Simulation summary

α-quartz silicon dioxide, oxygen-oxygen pair (O_i–O_i), charge -1, spin 1/2, about C1 symmetry, nucleus: O with 1 O at 1.31 Å and 1 Si at 1.97 Å, part of the defect, 1.31 Å from the atom with the most spin by HSE06 → N_p↑ − N_p↓ in the atom's PAW sphere 0.365 electrons